First-principles data

| Crystal | Symmetry | System | Functional | Remark | Binding energy of interstitial chlorine to the vacancy excluding ZPE (positive for attraction) [eV] | Cl–vacancy binding energy (relative to interstitial Cl, positive for attraction, with r2SCAN ZPE correction) [eV] |
|---|---|---|---|---|---|---|
| Ti | P63/mmc | Cl trapped at a vacancy, Cl next to 5 Ti | r2SCAN+rVV10 on rescaled r2SCAN geometries | not checked against measurements | 1.16 | 1.17 |